Calculated properties

crystal, symmetry, system, theory, remark, result
YGe2NbO8, "I-4m2, tetragonal", "substitutional Fe on the Ge site (site 1 of 2), 1/6 substitution", SOGGA, doubtful, net spin moment of the cell 4 μB
β-NiMn, -, "substitutional Co on the Ni site, 1/16 substitution", r2SCAN, -, density of states within about 0.4 eV of the Fermi level 0.432 states/eV per atom; spin polarisation near the Fermi level -26.91 %; net spin moment of the cell 76.52 μB; largest spin moment on one atom 3.842 μB
Ni3AgSn2Sb (010) surface, "Cm, monoclinic", film 8.2 angstroms in thickness, GAM, doubtful: it includes the strain energy of another functional's geometry, surface energy 0.74 J/m2
Ba3Pd2Ga2 (100) surface, "Immm, orthorhombic", film 8.7 angstroms in thickness, vdW-DF-cx, -, work function 1.89 eV
Ba2NiF6, -, "(0001) film, about 9 Å thick (on the ordered crystal's own axes), with Ca for the outermost Ba", HISS, -, calculated band gap 7.60 eV
Zr3S2Se4, C2/m, -, rVV10, -, volume 25.2 Å³/atom
Ni5SiSe2, "I4/mmm, tetragonal", -, rVV10, -, volume 14.6 Å³/atom
Hf5CN4 (110) surface, "I4/mmm, tetragonal", film 9.0 angstroms in thickness, PBEsol, -, surface energy 1.74 J/m2